compound & space group & case & method & remark & surface energy per unit area [J/m²] \\
\hline
Ag2Cd & Immm & (001) surface, 18.0 Å film & PBEsol & doubtful: it includes the strain energy of another functional's geometry & 1.11 \\